DFT results

PBEsol run on ordered SnS₁.₅Se₀.₅ (Imm2), Al_Sn (next to 5 S and 1 Se), 12.5% Al finished: length of lattice vector a = 7.076 Å, b lattice parameter = 7.554 Å, lattice constant c = 10.42 Å, ⟨d_NN⟩ (dopant site, 6-fold coordination) = 2.467 Å, per-atom volume change ΔV/V_0 = -2.737 %